Simulation summary

| Compound | Case | Functional | Remark | ΔE‡ relative to the separated reactants [eV] |
|---|---|---|---|---|
| OH-terminated amorphous HfO2 (6.7 OH nm⁻²) | reaction [C5HF6O2]* + HfCl4 → Cl* + [C5HF6O2]HfCl3* at a full inhibitor layer of hexafluoroacetylacetone (enol) (bound by Hhfac + OH* → C5HO2F6* + H2O; 2.5 per nm²), less one molecule per cell,, 1.19 nm² cell | HSE06-D3(BJ)//r2SCAN+rVV10 | not checked against measurements; a lower path may exist; one patch of a glass that a learned potential made; the reference layer relaxed to a lower form; the top may be a constrained point on the way into the layer; the top of the way in, as none of the reaction's own was located | -0.67 |